[r2SCAN+rVV10] SF6 adsorbed on chlorinated rutile TiO2(110), with 2.6 terminal Cl and 2.6 bridging Cl per nm², coverage 0.87 per nm², intact (remark: not checked against measurements; depends on the slab's thickness): adsorption energy (negative if bound) = -0.50 eV
[rev-vdW-DF2//r2SCAN+rVV10] SiH2Cl2 on beta-Si3N4 (0001) having 6.0 OH/nm² plus 6.0 NH/nm², molecular adsorbate, areal density 0.67 nm⁻² (remark: not checked against measurements; the surface is metastable, as it has a lower form): adsorption energy (negative if bound) = -0.32 eV
[r2SCAN+rVV10] atomic Cl adsorbed on amorphous SiO2 with 4.1 F per nm², adsorbate surface density 0.69 × 10¹⁸ m⁻² (remark: not checked against measurements; one small patch, and a learned potential made the glass; the surface is metastable, as it has a lower form): adsorption energy (negative if bound) = -0.38 eV, adsorption energy with respect to 1/2 Cl2(g) = 0.93 eV
[ωB97M-V//r2SCAN+rVV10] EtI adsorbed on hydroxylated monoclinic HfO2(-111), with 2.3 terminal OH and 2.3 bridging OH per nm², molecular adsorbate, areal density 0.76 nm⁻² (remark: not checked against measurements): adsorption energy (negative if bound) = -0.86 eV
[optB88-vdW] CoCp(CO)2 adsorbed on bare C54-TiSi2(001), molecular adsorbate, areal density 0.64 nm⁻² (remark: not checked against measurements; the thin slab distorts; the surface is metastable, as it has a lower form; at best metastable, as a reacted form is lower in r2SCAN+rVV10; a bond of the surface opens): adsorption energy (negative if bound) = -3.05 eV
[rev-vdW-DF2] SiH2I2 adsorbed on Si-terminated PtSi(011) (axes b < a < c) precovered with 3.8 CH2CHCH2 per nm², lateral cell area: 1.58 nm² (remark: this method missed its lab check on clean surfaces): adsorption energy E_ads (negative = bound) = -0.52 eV
[r2SCAN+rVV10] HCl on the fully Ge–Cl terminated Ge(111) surface, molecular adsorbate, areal density 0.80 nm⁻² (remark: not checked against measurements): adsorption energy (negative if bound) = -0.16 eV
[rev-vdW-DF2] atomic Br adsorbed on Mo/N-terminated β-Mo2N(001) (remark: this method missed its lab check): adsorption energy E_ads (negative = bound) = -3.98 eV, formation energy referenced to gas-phase HBr and H2 = -2.29 eV
[RPBE//rev-vdW-DF2] Rh(C2H4)2(acac)* on Rh(111), acac: acetylacetonate (remark: the same calculation in rev-vdW-DF2 missed its lab check): adsorption energy E_ads (negative = bound) = 0.47 eV, energy of formation from Rh(s), CH4(g), H2O(g) and H2(g) = 11.74 eV
[RPBE//rev-vdW-DF2] Al(EtCp)I2 adsorbed on Al/Ir-terminated IrAl(110) (remark: the same calculation in rev-vdW-DF2 missed its lab check): adsorption energy E_ads (negative = bound) = -1.53 eV, energy of formation from Al(s), CH4(g), HI(g) and H2(g) = 4.57 eV
[RPBE-D3//r2SCAN+rVV10] ZrCl4/freestanding 1L-MoS2 with V_S in the top S plane at a concentration of 1 per 16 sites of that plane, molecular adsorbate, areal density 0.72 nm⁻² (remark: not checked against measurements): adsorption energy (negative if bound) = -0.57 eV
[r2SCAN+rVV10//rev-vdW-DF2] BH2N(C(CH3)(NCH3))(CH3)* on Ru(10-11) (remark: the same calculation in rev-vdW-DF2 missed its lab check): adsorption energy E_ads (negative = bound) = -4.32 eV, energy of formation from BH3(g), NH3(g), CH4(g) and H2(g) = -0.54 eV